In2Sc2YN5 in R3m, #160, under uniaxial strain of +1.5% in the [0001] direction
functional: r²SCAN
electron effective mass m*: 0.57 mₑ

BiO2 in C2/c, +1% biaxial strain in the (001) plane
functional: LDA
electron effective mass m*: 0.64 mₑ

BiAlPt2ZrHf in I-4, #82, uniaxial [001] strain of +2%, laterally clamped
functional: r²SCAN
electron effective mass m*: 0.69 mₑ

MgBa2N6Ge6O6 in R-3, #148
functional: r²SCAN
electron effective mass m*: 0.39 mₑ